With r2SCAN, we obtain for a Zn atom (bonded to 5 O; 3.67 Å from the defect) at interstitial H (charge +1; as a hydroxyl; nearest metals In at 2.6 Å, In at 2.6 Å, Zn at 2.8 Å, Ga at 3.0 Å and Ga at 3.0 Å) in low-density a-InGaZnO4 model with ρ = 5.53 g·cm⁻³ (remark: such values missed their lab check; a learned potential made the glass) a QCC C_Q for Zn-67 of -12.1 MHz and an electric field gradient asymmetry parameter of 0.61.
Calculations on a Zn atom (bonded to 4 O; 3.81 Å from the defect) at an O vacancy holding two H (charge 0; as two H on metals; the missing O was bonded to 2 In and 2 Zn; nearest metals Zn at 1.9 Å, Zn at 2.3 Å, In at 2.4 Å, In at 2.6 Å and Zn at 2.7 Å) in amorphous In-Zn oxide (In:Zn = 1:3) with LAK on r2SCAN geometries (remark: such values missed their lab check; a learned potential made the glass; includes a lasting rearrangement of the glass) yield a QCC C_Q for Zn-67 of 25.6 MHz.
With r2SCAN, we obtain for a Zn atom (bonded to 5 O; 3.52 Å from the defect) at an O vacancy holding one H (charge +1; as H on metal; the missing O was bonded to 2 In and 2 Zn; nearest metals Zn at 1.9 Å, In at 2.1 Å, In at 2.5 Å, Zn at 3.0 Å and Ga at 3.4 Å) in amorphous InGaZnO_x (In/Ga/Zn molar ratio 1/1/2) (remark: such values missed their lab check; a learned potential made the glass) a QCC C_Q for Zn-67 of 14.5 MHz and an electric field gradient asymmetry parameter of 0.49.
With LAK on r2SCAN geometries, we obtain for a Zn atom (bonded to 5 O; 3.78 Å from the defect) at an O vacancy (charge 0; the missing O was bonded to 4 Zn; nearest metals Zn at 1.4 Å, Zn at 1.9 Å, Zn at 1.9 Å, Ga at 3.3 Å and Zn at 3.5 Å) in amorphous gallium zinc oxide with an atomic Ga:Zn ratio of 1:5 (remark: such values missed their lab check; a learned potential made the glass) a QCC C_Q for Zn-67 of -17.2 MHz.